{"formula": "Rb4CdO3", "sg": "R3c, rhombohedral", "xc": "r2SCAN", "ρ_calc [g cm⁻³]": 4.05, "cohesive energy (E_coh) [eV/atom]": 2.71}
{"formula": "Hf6Ti5N12", "sg": "R-3m, rhombohedral", "xc": "r2SCAN", "ρ_calc [g cm⁻³]": 9.45, "cohesive energy (E_coh) [eV/atom]": 6.96, "DOS at the Fermi level [per eV per atom]": 0.088}
{"formula": "ReAl2", "sg": "I4/mmm, tetragonal", "xc": "r2SCAN", "ρ_calc [g cm⁻³]": 9.25, "cohesive energy (E_coh) [eV/atom]": 5.20, "DOS at the Fermi level [per eV per atom]": 0.447}
{"formula": "CsNaS", "sg": "P4/nmm", "xc": "r²SCAN+rVV10", "ρ_calc [g cm⁻³]": 3.54, "energy above the lowest-energy combination of other phases [meV per atom]": -49, "cohesive energy (E_coh) [eV/atom]": 2.99}
{"formula": "WC-type ZrS", "sg": "P-6m2", "xc": "r2SCAN", "ρ_calc [g cm⁻³]": 5.72, "cohesive energy (E_coh) [eV/atom]": 6.18, "DOS at the Fermi level [per eV per atom]": 0.071}
{"formula": "CaY2CF4", "sg": "R-3m", "xc": "r2SCAN", "ρ_calc [g cm⁻³]": 4.47, "cohesive energy (E_coh) [eV/atom]": 5.95}
{"formula": "pyrite-type NiS2", "sg": "Pa-3, cubic", "case": "NSP calculation", "xc": "r²SCAN+rVV10", "ρ_calc [g cm⁻³]": 4.71, "cohesive energy (E_coh) [eV/atom]": 4.04, "DOS at the Fermi level [per eV per atom]": 0.715, "observed": "NiS2 (Pa-3): density = 4.45 g/cm³ (pycnometry)"}
{"formula": "KPt3Si", "sg": "Pm-3m, cubic", "xc": "r²SCAN+rVV10", "ρ_calc [g cm⁻³]": 11.08, "energy above the lowest-energy combination of other phases [meV per atom]": 507, "cohesive energy (E_coh) [eV/atom]": 4.84, "DOS at the Fermi level [per eV per atom]": 0.91}
{"formula": "CsRh2P2", "sg": "I4/mmm, tetragonal", "xc": "PBE", "ρ_calc [g cm⁻³]": 5.86, "energy above the lowest-energy combination of other phases [meV per atom]": -139, "cohesive energy (E_coh) [eV/atom]": 4.59, "DOS at the Fermi level [per eV per atom]": 0.30}
{"formula": "Sm2SeF4", "sg": "R-3m, rhombohedral", "xc": "r2SCAN", "ρ_calc [g cm⁻³]": 7.10, "energy above the lowest-energy combination of other phases [meV per atom]": -6}
{"formula": "Pd(NO3)2", "sg": "P21/c, monoclinic", "xc": "r²SCAN+rVV10", "ρ_calc [g cm⁻³]": 3.63, "energy above the lowest-energy combination of other phases [meV per atom]": -32, "cohesive energy (E_coh) [eV/atom]": 3.81}
{"formula": "LiIrGa2", "sg": "Fm-3m", "xc": "PBE", "ρ_calc [g cm⁻³]": 9.94, "energy above the lowest-energy combination of other phases [meV per atom]": -68, "cohesive energy (E_coh) [eV/atom]": 4.03, "DOS at the Fermi level [per eV per atom]": 0.41}
{"formula": "CaRh2O4", "sg": "P21/m, monoclinic", "xc": "r2SCAN", "ρ_calc [g cm⁻³]": 5.89, "energy above the lowest-energy combination of other phases [meV per atom]": 49, "cohesive energy (E_coh) [eV/atom]": 5.09}
{"formula": "Th7Ni3", "sg": "P63mc", "xc": "PBE", "ρ_calc [g cm⁻³]": 11.45, "energy above the lowest-energy combination of other phases [meV per atom]": -19, "cohesive energy (E_coh) [eV/atom]": 6.11, "DOS at the Fermi level [per eV per atom]": 1.21}
{"formula": "TmMg2", "sg": "P4/nmm, tetragonal", "xc": "r2SCAN", "ρ_calc [g cm⁻³]": 4.79, "energy above the lowest-energy combination of other phases [meV per atom]": 34, "DOS at the Fermi level [per eV per atom]": 0.45}
{"formula": "Ti5Rh4Bi2", "sg": "I4/mmm, tetragonal", "xc": "r²SCAN+rVV10", "ρ_calc [g cm⁻³]": 9.02, "cohesive energy (E_coh) [eV/atom]": 5.39, "DOS at the Fermi level [per eV per atom]": 0.83}